Relaxed structures from a DFT study of Zr on Al's site in Ga7AlAs8 (F-43m)

They can include metastable forms and reference structures, such as a clean host or a free molecule. Learned potentials proposed many of the starting structures, and made any amorphous part.

A periodic cell (Al3As32Ga28Zr, charge +1), relaxed in r2SCAN with forces of up to 0.15 eV/Å left:
64
Lattice="0 11.3396 0 -11.3396 0 0 0 0 11.3396" pbc="T T T"
Al -0.011 5.672 0.009
Ga -2.826 8.51 -0.001
Al -5.665 11.324 0.008
As -7.093 1.399 1.388
As -1.414 1.417 1.412
As -9.935 4.243 1.388
As -4.241 4.252 1.401
As -7.083 7.094 1.398
As -1.415 7.097 1.415
As -9.92 9.924 1.412
As -4.241 9.921 1.415
Ga -8.506 0.005 2.824
Ga -11.331 2.832 2.823
Ga -5.639 2.786 2.77
Ga -8.547 5.696 2.769
Ga -2.81 5.659 2.809
Ga -5.679 8.525 2.808
Ga 0.001 8.511 2.826
Ga -2.825 11.337 2.824
As -7.176 4.158 4.119
As -9.945 1.392 4.244
As -4.244 1.411 4.242
As -1.401 4.253 4.24
As -9.923 7.091 4.242
As -4.228 7.108 4.23
As -7.082 9.936 4.24
As -1.416 9.921 4.24
Ga -2.77 2.786 5.636
Ga -8.549 8.566 5.636
Ga -5.664 0.003 5.661
Ga -8.544 2.79 5.668
Zr -5.739 5.597 5.735
Ga -11.333 5.672 5.661
Ga -2.809 8.526 5.68
Al -0.01 11.324 5.665
As -7.078 1.417 7.079
As -1.389 1.4 7.092
As -9.918 4.258 7.078
As -1.398 7.092 7.082
As -9.933 9.945 7.094
As -4.243 9.938 7.081
As -4.119 4.16 7.173
As -7.175 7.219 7.174
Ga -8.502 0.012 8.5
Ga -2.823 0.004 8.504
Ga -11.325 2.834 8.499
Ga -5.667 2.792 8.543
Ga -8.544 5.671 8.543
Ga -2.771 5.696 8.546
Ga -11.333 8.513 8.505
Ga -5.636 8.565 8.547
As -9.919 1.417 9.921
As -4.243 1.391 9.943
As -1.389 4.242 9.933
As -7.079 4.258 9.917
As -9.944 7.094 9.942
As -4.243 7.091 9.923
As -7.094 9.945 9.932
As -1.413 9.924 9.922
Ga -11.336 0.001 11.337
Ga -8.5 2.836 11.325
Ga -2.824 2.832 11.329
Ga -5.662 5.672 11.334
Ga -8.505 8.513 11.331

A periodic cell (Al3As32Ga28Zr, atomic moments summing to 0.6 μB), relaxed in r2SCAN with forces of up to 0.11 eV/Å left:
64
Lattice="0 11.3396 0 -11.3396 0 0 0 0 11.3396" pbc="T T T"
Al -11.338 5.671 -0.001
Al -5.664 11.33 0.003
As -7.09 1.397 1.389
As -1.415 1.42 1.411
As -9.934 4.25 1.397
As -4.249 4.253 1.417
As -7.082 7.09 1.414
As -1.402 7.093 1.403
As -9.919 9.919 1.409
As -4.24 9.935 1.405
Ga -8.506 0.002 2.824
Ga -2.829 0.005 2.83
Ga -11.336 2.835 2.829
Ga -5.669 2.796 2.8
Ga -8.532 5.675 2.801
Ga -2.805 5.674 2.812
Ga -11.336 8.508 2.829
Ga -5.664 8.538 2.811
As -9.963 1.374 4.238
As -4.246 1.416 4.25
As -7.206 4.129 4.159
As -1.409 4.25 4.247
As -9.919 7.092 4.247
As -4.177 7.168 4.191
As -7.089 9.934 4.243
As -1.404 9.934 4.237
Ga -5.665 -0.001 5.665
Ga -8.568 2.77 5.658
Ga -2.789 2.797 5.675
Zr -5.697 5.625 5.665
Ga -11.335 5.671 5.663
Ga -8.534 8.548 5.67
Ga -2.801 8.54 5.666
Al -0.012 11.322 5.667
As -7.086 1.416 7.08
As -1.383 1.394 7.093
As -9.922 4.25 7.081
As -1.405 7.094 7.084
As -4.24 9.934 7.089
As -9.937 9.95 7.091
As -4.148 4.166 7.169
As -7.155 7.195 7.154
Ga -8.501 0.009 8.502
Ga -2.824 0.005 8.507
Ga -11.33 2.836 8.504
Ga -5.658 2.8 8.531
Ga -8.521 5.675 8.519
Ga -2.792 5.676 8.527
Ga -11.329 8.51 8.502
Ga -5.664 8.546 8.53
As -9.916 1.42 9.922
As -4.247 1.394 9.941
As -1.395 4.249 9.934
As -7.079 4.254 9.916
As -9.931 7.087 9.93
As -4.245 7.089 9.915
As -7.09 9.945 9.934
As -1.412 9.92 9.922
Ga -11.336 0.001 11.336
Ga -8.499 2.84 11.332
Ga -2.834 2.838 11.333
Ga -5.663 5.672 11.336
Ga -8.499 8.504 11.33
Ga -2.831 8.506 11.338

A periodic cell (Al7As64Ga56Zr, charge +1), relaxed in r2SCAN:
128
Lattice="-11.3396 0 11.3396 0 11.3396 11.3396 -11.3396 11.3396 0" pbc="T T T"
Ga -2.836 2.833 0.005
Ga -5.67 5.669 0.014
Ga -8.504 8.501 0.006
Ga -11.339 11.337 0
As -1.416 1.414 1.417
As -4.249 4.25 1.422
As -7.087 7.09 1.423
As -9.922 9.922 1.418
Ga -2.838 0.005 2.838
Ga -0.005 2.833 2.837
Ga -11.332 8.499 2.838
Ga -8.504 11.335 2.837
As -1.422 4.251 4.25
As -12.743 9.934 4.243
As -7.088 9.916 4.249
As -9.938 12.74 4.25
As -4.253 1.423 4.253
As -7.085 4.254 4.254
As -9.915 7.085 4.253
As -4.253 7.085 4.253
Ga -5.67 0.012 5.671
Ga -11.324 5.666 5.67
Al -5.669 5.67 5.668
Ga -0.014 5.669 5.67
Ga -14.133 8.543 5.69
Ga -8.503 8.504 5.676
Al -11.341 11.336 5.679
Ga -5.668 11.323 5.669
Ga -8.542 14.134 5.689
Ga -14.174 14.176 5.675
As -7.089 1.422 7.089
As -9.916 4.248 7.09
As -4.254 4.255 7.084
As -12.743 7.085 7.085
As -7.084 7.085 7.084
As -1.422 7.089 7.087
As -15.593 9.931 7.088
As -9.923 9.922 7.088
As -4.249 9.916 7.089
As -7.086 12.741 7.086
As -12.755 12.756 7.086
As -9.931 15.592 7.088
Ga -8.504 0.005 8.504
Ga -11.335 2.834 8.503
Ga -14.134 5.689 8.545
Ga -8.503 5.676 8.503
Ga -11.333 8.509 8.509
Ga -5.675 8.504 8.503
Ga -0.005 8.501 8.505
Ga -14.168 11.345 8.507
Ga -8.509 11.33 8.509
Ga -2.837 11.335 8.504
Ga -5.69 14.134 8.541
Ga -17.002 14.175 8.502
Ga -11.346 14.17 8.508
Ga -14.174 17.003 8.502
Ga -8.546 16.993 8.547
Ga -16.994 8.548 8.55
As -9.923 1.416 9.923
As -12.742 4.245 9.938
As -7.09 4.248 9.916
As -15.595 7.086 9.934
As -9.921 7.089 9.922
As -4.253 7.085 9.915
As -18.435 9.941 9.943
As -12.755 9.923 9.923
As -7.087 9.922 9.924
As -1.418 9.922 9.922
As -4.25 12.741 9.937
As -15.589 12.756 9.921
As -9.921 12.757 9.921
As -12.755 15.592 9.922
As -7.087 15.593 9.932
As -9.943 18.43 9.943
Ga -8.503 2.834 11.335
Al -11.338 5.681 11.337
Ga -5.669 5.666 11.324
Ga -14.168 8.508 11.344
Ga -8.508 8.509 11.334
Ga -2.837 8.499 11.332
Al -16.997 11.342 11.339
Ga -11.336 11.34 11.337
Al -5.678 11.336 11.341
Ga -14.167 14.168 11.331
Ga -8.507 14.169 11.346
Al -11.343 16.999 11.344
As -9.939 4.244 12.741
As -7.084 7.083 12.744
As -4.242 9.935 12.743
As -18.432 12.74 12.742
As -15.591 15.588 12.746
As -12.744 18.433 12.744
As -12.753 7.088 12.754
As -15.589 9.923 12.753
As -9.922 9.923 12.756
As -12.754 12.753 12.754
As -7.085 12.756 12.755
As -9.921 15.591 12.755
Ga -8.547 5.688 14.133
Ga -5.69 8.544 14.133
Ga -16.989 14.131 14.136
Ga -14.134 16.986 14.135
Ga -14.173 5.677 14.173
Ga -17 8.505 14.173
Ga -11.344 8.508 14.169
Ga -14.167 11.33 14.167
Ga -8.506 11.345 14.168
Ga -11.33 14.168 14.167
Ga -5.675 14.175 14.175
Ga -8.502 17.003 14.174
As -18.502 15.516 15.514
As -15.513 18.503 15.513
As -9.934 7.086 15.595
As -12.753 9.923 15.589
As -7.087 9.931 15.595
As -15.591 12.741 15.59
As -9.921 12.756 15.589
As -12.744 15.589 15.591
Ga -14.173 8.505 17
Ga -8.55 8.548 16.994
Al -11.34 11.342 16.997
Ga -14.136 14.133 16.988
Ga -8.503 14.175 17.002
Zr -17.011 17.012 17.009
As -9.943 9.942 18.435
As -12.743 12.742 18.431
As -15.516 15.517 18.501
As -18.505 18.506 18.505

A periodic cell (Al7As64Ga56Zr, atomic moments summing to 0.6 μB), relaxed in r2SCAN:
128
Lattice="-11.3396 0 11.3396 0 11.3396 11.3396 -11.3396 11.3396 0" pbc="T T T"
Ga -2.835 2.833 0.003
Ga -5.67 5.669 0.003
Ga -8.508 8.503 0.003
As -1.423 1.411 1.418
As -4.253 4.251 1.42
As -7.088 7.087 1.419
As -9.921 9.924 1.42
Ga -0.009 2.832 2.833
Ga -8.504 5.666 2.836
Ga -2.837 5.673 2.836
Ga -11.336 8.504 2.835
Ga -5.669 8.505 2.837
Ga -8.507 11.342 2.837
As -4.254 1.414 4.254
As -1.422 4.25 4.252
As -7.087 4.251 4.255
As -9.921 7.087 4.254
As -4.257 7.085 4.256
As -12.741 9.934 4.251
As -7.091 9.923 4.253
As -9.951 12.737 4.251
Ga -8.505 2.833 5.67
Ga -11.337 5.67 5.673
Al -5.671 5.668 5.671
Ga -0.006 5.668 5.67
Ga -14.144 8.526 5.669
Ga -8.505 8.505 5.674
Ga -2.838 8.505 5.669
Al -11.344 11.335 5.679
Ga -5.672 11.339 5.671
Ga -8.545 14.146 5.666
Ga -14.178 14.172 5.673
As -7.089 1.413 7.089
As -9.921 4.251 7.09
As -4.256 4.251 7.088
As -12.75 7.087 7.094
As -7.086 7.085 7.086
As -1.422 7.087 7.088
As -15.593 9.918 7.087
As -9.921 9.925 7.09
As -4.254 9.923 7.09
As -12.761 12.753 7.088
As -7.088 12.762 7.083
As -9.934 15.589 7.092
Ga -11.336 2.833 8.508
Ga -14.135 5.663 8.544
Ga -8.506 5.673 8.506
Ga -2.838 5.666 8.506
Ga -17.009 8.525 8.532
Ga -11.334 8.508 8.507
Ga -5.674 8.504 8.506
Ga -0.008 8.505 8.508
Ga -14.178 11.339 8.505
Ga -8.502 11.341 8.503
Ga -2.837 11.343 8.504
Ga -17.01 14.172 8.506
Ga -11.347 14.169 8.508
Ga -5.672 14.15 8.534
Ga -8.549 17.016 8.545
As -9.923 1.412 9.924
As -12.733 4.246 9.947
As -7.091 4.25 9.922
As -15.59 7.085 9.928
As -9.923 7.089 9.925
As -4.255 7.086 9.924
As -18.431 9.933 9.937
As -12.758 9.922 9.923
As -7.089 9.924 9.922
As -1.423 9.925 9.923
As -4.254 12.742 9.941
As -15.595 12.754 9.924
As -9.923 12.754 9.923
As -12.762 15.588 9.923
As -7.092 15.592 9.928
As -9.953 18.432 9.949
Ga -8.51 2.834 11.339
Al -11.343 5.679 11.34
Ga -5.674 5.668 11.339
Ga -14.177 8.508 11.344
Ga -8.505 8.507 11.337
Ga -2.836 8.503 11.339
Al -17.005 11.336 11.339
Ga -11.341 11.338 11.342
Al -5.678 11.336 11.342
Ga -0.002 11.338 11.341
Ga -14.177 14.171 11.34
Ga -8.506 14.171 11.343
Al -11.342 16.996 11.341
As -9.953 4.246 12.733
As -4.254 9.931 12.745
As -18.43 12.741 12.739
As -12.731 18.431 12.733
As -12.76 7.089 12.757
As -7.095 7.084 12.755
As -15.594 9.924 12.76
As -9.922 9.922 12.76
As -12.759 12.754 12.759
As -7.087 12.754 12.758
As -15.592 15.593 12.755
As -9.921 15.589 12.759
Ga -8.55 5.661 14.137
Ga -17.012 14.149 14.146
Ga -14.134 17.016 14.138
Ga -11.348 8.508 14.175
Ga -5.675 8.523 14.151
Ga -14.181 11.341 14.179
Ga -8.503 11.339 14.178
Ga -11.336 14.171 14.175
Ga -5.673 14.172 14.176
Ga -14.177 22.674 14.177
As -18.522 15.516 15.505
As -15.505 18.494 15.509
As -9.933 7.087 15.588
As -12.762 9.925 15.593
As -7.09 9.918 15.597
As -15.597 12.761 15.598
As -9.922 12.754 15.594
As -12.749 15.59 15.591
Ga -8.541 8.528 17.014
Al -11.34 11.338 17.003
Ga -14.141 14.148 17.014
Zr -17.013 17 17.012
Ga -17.011 22.676 17.011
As -9.945 9.937 18.432
As -12.735 12.74 18.43
As -15.502 15.518 18.514
As -18.52 18.497 18.514
Ga -8.507 11.336 19.845

A periodic cell (Al3As32Ga28Zr, charge +1), relaxed in HSE06 with forces of up to 0.21 eV/Å left:
64
Lattice="0 11.3396 0 -11.3396 0 0 0 0 11.3396" pbc="T T T"
Al -0.009 5.667 0.009
Al -5.667 11.328 0.01
As -7.087 1.41 1.397
As -1.411 1.415 1.412
As -9.927 4.248 1.398
As -4.243 4.257 1.399
As -7.079 7.094 1.401
As -1.415 7.09 1.414
As -9.92 9.924 1.411
As -4.245 9.92 1.413
Ga -8.504 0.005 2.824
Ga -11.331 2.832 2.825
Ga -5.634 2.797 2.784
Ga -8.54 5.702 2.784
Ga -2.814 5.657 2.814
Ga -5.678 8.522 2.815
Ga 0 8.508 2.824
Ga -2.827 11.335 2.825
As -7.159 4.177 4.139
As -9.94 1.395 4.247
As -4.246 1.407 4.246
As -1.4 4.256 4.243
As -9.928 7.091 4.246
As -4.24 7.096 4.237
As -7.081 9.935 4.243
As -1.414 9.921 4.243
Ga -2.784 2.797 5.635
Ga -8.538 8.551 5.636
Ga -5.665 0.001 5.666
Ga -8.539 2.797 5.668
Zr -5.731 5.603 5.728
Ga -11.333 5.671 5.666
Ga -2.815 8.521 5.675
Al -0.01 11.328 5.665
As -7.081 1.419 7.079
As -1.397 1.408 7.087
As -9.915 4.256 7.08
As -1.402 7.096 7.08
As -9.93 9.94 7.084
As -4.24 9.933 7.081
As -4.143 4.179 7.157
As -7.156 7.19 7.156
Ga -8.499 0.006 8.499
Ga -2.827 0.007 8.504
Ga -11.327 2.837 8.5
Ga -5.669 2.796 8.537
Ga -8.539 5.668 8.539
Ga -2.784 5.701 8.537
Ga -11.329 8.509 8.504
Ga -5.636 8.551 8.538
As -9.917 1.418 9.914
As -4.249 1.397 9.942
As -1.399 4.249 9.928
As -7.08 4.255 9.914
As -9.941 7.086 9.942
As -4.245 7.091 9.926
As -7.085 9.938 9.93
As -1.412 9.924 9.916
Ga -11.334 0.001 11.332
Ga -8.501 2.836 11.325
Ga -2.826 2.831 11.332
Ga -5.666 5.671 11.33
Ga -8.504 8.51 11.331
Ga -2.825 8.51 11.338

A periodic cell (Al3As32Ga28Zr, net moment 1 μB), relaxed in HSE06:
64
Lattice="0 11.3396 0 -11.3396 0 0 0 0 11.3396" pbc="T T T"
Al -0.003 5.668 0
Al -5.668 11.332 0.003
As -7.088 1.4 1.393
As -1.415 1.422 1.409
As -9.929 4.249 1.396
As -4.252 4.256 1.421
As -7.074 7.091 1.416
As -1.404 7.091 1.404
As -9.917 9.917 1.41
As -4.239 9.937 1.395
Ga -8.503 -0.001 2.827
Ga -2.827 0.001 2.826
Ga -11.338 2.838 2.831
Ga -5.669 2.799 2.804
Ga -8.53 5.681 2.802
Ga -2.813 5.678 2.816
Ga -11.333 8.502 2.831
Ga -5.655 8.539 2.808
As -9.954 1.382 4.242
As -4.242 1.412 4.248
As -7.191 4.149 4.16
As -1.416 4.253 4.249
As -4.195 7.16 4.197
As -7.084 9.929 4.245
As -1.401 9.933 4.239
As -9.917 7.09 4.256
Ga -5.665 0.001 5.664
Ga -8.55 2.781 5.655
Ga -2.799 2.803 5.675
Zr -5.693 5.62 5.671
Ga -11.336 5.669 5.665
Ga -8.531 8.546 5.673
Ga -2.809 8.535 5.657
Al -0.01 11.328 5.666
As -7.085 1.415 7.084
As -1.391 1.398 7.09
As -9.913 4.251 7.077
As -1.41 7.095 7.078
As -7.143 7.187 7.143
As -9.939 9.948 7.092
As -4.243 9.93 7.083
As -4.159 4.17 7.173
Ga -8.502 0.008 8.506
Ga -2.829 0.002 8.505
Ga -11.329 2.839 8.499
Ga -5.656 2.796 8.535
Ga -8.516 5.677 8.514
Ga -2.801 5.684 8.527
Ga -11.331 8.502 8.503
Ga -5.665 8.543 8.528
As -9.92 1.422 9.922
As -4.247 1.391 9.945
As -1.402 4.249 9.929
As -7.076 4.256 9.91
As -9.93 7.079 9.933
As -4.255 7.088 9.918
As -7.088 9.942 9.937
As -1.411 9.92 9.919
Ga -11.336 -0.001 11.337
Ga -8.494 2.84 11.327
Ga -2.839 2.84 11.337
Ga -5.665 5.669 11.337
Ga -8.498 8.498 11.334
Ga -2.831 8.502 11.333

A periodic cell (Al3As32Ga28Zr, net moment 1 μB), relaxed in HSE06:
64
Lattice="0 11.3396 0 -11.3396 0 0 0 0 11.3396" pbc="T T T"
Al -0.01 5.668 0.009
As -7.087 1.404 1.397
As -1.418 1.416 1.41
As -9.937 4.246 1.39
As -4.241 4.256 1.41
As -7.083 7.085 1.412
As -1.402 7.099 1.401
As -9.914 9.924 1.412
As -4.242 9.931 1.402
Ga -8.498 0 2.834
Ga -2.833 0.001 2.831
Ga -11.333 2.83 2.825
Ga -5.656 2.807 2.796
Ga -8.532 5.661 2.799
Ga -2.796 5.677 2.808
Ga -11.332 8.508 2.827
Ga -5.66 8.521 2.808
As -9.948 1.388 4.245
As -4.248 1.419 4.25
As -7.171 4.154 4.161
As -1.403 4.248 4.242
As -9.924 7.087 4.244
As -4.174 7.141 4.19
As -7.082 9.918 4.249
As -1.402 9.933 4.237
Ga -5.664 -0.001 5.663
Ga -8.545 2.792 5.659
Ga -2.789 2.804 5.667
Ga -11.334 5.67 5.664
Zr -5.714 5.66 5.683
Ga -8.534 8.53 5.669
Ga -2.796 8.523 5.659
Al -0.006 11.326 5.666
As -7.082 1.418 7.079
As -1.389 1.399 7.089
As -4.15 4.19 7.14
As -9.922 4.251 7.085
As -1.401 7.091 7.085
As -9.934 9.941 7.088
As -4.243 9.921 7.077
As -7.183 7.17 7.189
Ga -8.498 0.005 8.498
Ga -2.833 0.004 8.498
Ga -11.327 2.832 8.502
Ga -5.662 2.823 8.514
Ga -2.789 5.663 8.526
Ga -11.334 8.51 8.504
Ga -5.655 8.532 8.526
Ga -8.555 5.678 8.552
As -9.916 1.414 9.92
As -4.254 1.407 9.927
As -1.388 4.245 9.935
As -7.086 4.256 9.918
As -4.245 7.082 9.916
As -7.086 9.934 9.927
As -1.417 9.926 9.919
As -9.955 7.093 9.953
Ga -11.336 0 11.336
Ga -8.499 2.835 11.33
Ga -2.832 2.835 11.328
Ga -5.664 5.671 11.334
Ga -8.499 8.503 11.335
Ga -2.832 8.504 11.332
Al -5.667 11.334 11.337

A periodic cell (Al3As32Ga28Zr, charge +1), relaxed in DD-RSH-CAM with forces of up to 0.16 eV/Å left:
64
Lattice="0 11.3396 0 -11.3396 0 0 0 0 11.3396" pbc="T T T"
Al -0.011 5.667 0.011
Al -5.667 11.327 0.011
As -7.086 1.408 1.393
As -1.411 1.415 1.411
As -9.929 4.25 1.394
As -4.243 4.259 1.399
As -7.078 7.094 1.401
As -1.413 7.089 1.411
As -9.92 9.924 1.411
As -4.246 9.922 1.411
Ga -8.504 0.005 2.825
Ga -11.332 2.832 2.826
Ga -5.632 2.795 2.782
Ga -8.541 5.704 2.782
Ga -2.815 5.658 2.814
Ga -11.338 8.508 2.825
Ga -5.678 8.522 2.815
Ga -2.827 11.337 2.826
As -7.159 4.176 4.136
As -9.944 1.391 4.249
As -4.247 1.407 4.247
As -1.4 4.257 4.243
As -9.928 7.09 4.247
As -4.245 7.091 4.243
As -7.08 9.935 4.243
As -1.412 9.923 4.244
Ga -2.783 2.795 5.633
Ga -8.54 8.553 5.635
Ga -5.665 0.001 5.667
Ga -8.54 2.797 5.668
Zr -5.735 5.599 5.732
Ga -11.332 5.671 5.667
Ga -2.815 8.521 5.675
Al -0.012 11.327 5.665
As -7.08 1.421 7.078
As -1.393 1.406 7.085
As -9.914 4.257 7.079
As -1.402 7.096 7.079
As -9.932 9.944 7.083
As -4.24 9.933 7.08
As -4.14 4.178 7.157
As -7.156 7.193 7.156
Ga -8.498 0.008 8.498
Ga -2.827 0.006 8.504
Ga -11.325 2.838 8.499
Ga -5.669 2.796 8.537
Ga -8.539 5.668 8.539
Ga -2.783 5.703 8.539
Ga -11.33 8.509 8.504
Ga -5.634 8.552 8.539
As -9.917 1.417 9.914
As -4.252 1.393 9.945
As -7.079 4.256 9.912
As -1.395 4.251 9.93
As -9.945 7.083 9.946
As -4.246 7.09 9.926
As -7.084 9.942 9.932
As -1.412 9.924 9.916
Ga -11.334 0.001 11.332
Ga -8.5 2.836 11.322
Ga -2.826 2.832 11.332
Ga -5.666 5.671 11.33
Ga -8.504 8.509 11.331
Ga -2.826 8.509 11.337

A periodic cell (Al3As32Ga28Zr, net moment 1 μB), relaxed in DD-RSH-CAM:
64
Lattice="0 11.3396 0 -11.3396 0 0 0 0 11.3396" pbc="T T T"
Al -0.003 5.667 0.002
Al -5.668 11.332 0.005
As -7.086 1.399 1.391
As -1.415 1.422 1.408
As -9.931 4.251 1.394
As -4.252 4.257 1.422
As -7.074 7.09 1.416
As -1.402 7.09 1.401
As -9.917 9.917 1.409
As -4.24 9.938 1.394
Ga -2.828 0.003 2.827
Ga -5.666 2.8 2.805
Ga 0 2.838 2.831
Ga -8.531 5.683 2.802
Ga -2.812 5.677 2.816
Ga -11.331 8.502 2.832
Ga -5.657 8.538 2.809
Ga -8.503 11.337 2.827
As -9.959 1.377 4.243
As -4.243 1.413 4.249
As -7.194 4.147 4.162
As -1.416 4.253 4.25
As -4.195 7.157 4.201
As -7.084 9.928 4.245
As -1.399 9.935 4.239
As -9.917 7.09 4.256
Ga -5.665 0.001 5.664
Ga -8.555 2.777 5.657
Ga -2.798 2.802 5.674
Zr -5.695 5.618 5.667
Ga -11.336 5.67 5.665
Ga -8.532 8.546 5.673
Ga -2.807 8.535 5.659
Al -0.012 11.326 5.666
As -7.084 1.416 7.083
As -1.387 1.396 7.088
As -9.914 4.253 7.077
As -1.409 7.094 7.078
As -7.139 7.185 7.14
As -4.243 9.931 7.082
As -9.942 9.952 7.09
As -4.159 4.174 7.169
Ga -8.501 0.01 8.505
Ga -2.829 0.001 8.505
Ga -11.327 2.839 8.499
Ga -5.657 2.798 8.534
Ga -8.516 5.677 8.513
Ga -2.799 5.686 8.528
Ga -11.331 8.503 8.503
Ga -5.663 8.543 8.529
As -9.919 1.422 9.922
As -4.249 1.389 9.947
As -7.076 4.258 9.909
As -1.398 4.251 9.932
As -9.934 7.077 9.936
As -4.255 7.087 9.917
As -7.086 9.944 9.938
As -1.412 9.92 9.92
Ga -11.336 -0.001 11.336
Ga -8.494 2.841 11.326
Ga -2.84 2.841 11.338
Ga -5.665 5.669 11.337
Ga -8.498 8.498 11.334
Ga -2.832 8.501 11.331

A periodic cell (Al3As32Ga28Zr, net moment 1 μB), relaxed in DD-RSH-CAM:
64
Lattice="0 11.3396 0 -11.3396 0 0 0 0 11.3396" pbc="T T T"
Al -0.01 5.667 0.009
Al -5.668 11.335 0.001
As -7.085 1.403 1.396
As -1.416 1.414 1.409
As -9.941 4.244 1.385
As -4.244 4.257 1.409
As -7.081 7.086 1.416
As -1.399 7.097 1.397
As -9.913 9.925 1.411
As -4.244 9.935 1.398
Ga -2.833 0.002 2.829
Ga -11.337 2.829 2.825
Ga -5.65 2.804 2.798
Ga -8.539 5.664 2.795
Ga -2.796 5.674 2.804
Ga -11.329 8.507 2.826
Ga -5.659 8.524 2.809
Ga -8.497 11.337 2.834
As -9.954 1.381 4.244
As -7.181 4.151 4.154
As -1.404 4.25 4.243
As -9.921 7.088 4.246
As -4.169 7.143 4.189
As -7.081 9.917 4.249
As -1.396 9.938 4.236
As -4.247 1.414 4.252
Ga -8.549 2.788 5.656
Ga -2.789 2.8 5.663
Ga -11.334 5.67 5.665
Zr -5.714 5.656 5.682
Ga -8.539 8.538 5.67
Ga -2.795 8.53 5.658
Ga -5.667 11.337 5.664
Al -0.008 11.328 5.666
As -7.082 1.421 7.077
As -1.386 1.396 7.089
As -4.141 4.188 7.146
As -9.918 4.252 7.083
As -1.405 7.093 7.084
As -9.941 9.95 7.088
As -4.243 9.922 7.077
As -7.187 7.177 7.189
Ga -8.495 0.006 8.498
Ga -2.835 0.004 8.499
Ga -11.324 2.831 8.502
Ga -5.661 2.818 8.516
Ga -2.787 5.668 8.534
Ga -11.337 8.509 8.505
Ga -5.652 8.535 8.53
Ga -8.555 5.677 8.552
As -9.914 1.412 9.919
As -4.257 1.402 9.934
As -1.385 4.244 9.939
As -7.083 4.257 9.913
As -4.247 7.083 9.917
As -7.084 9.939 9.934
As -1.418 9.926 9.917
As -9.958 7.091 9.957
Ga -8.497 2.834 11.326
Ga -2.833 2.833 11.332
Ga -5.667 5.671 11.335
Ga -8.498 8.501 11.338
Ga -2.832 8.504 11.33
Ga -11.336 11.338 11.335
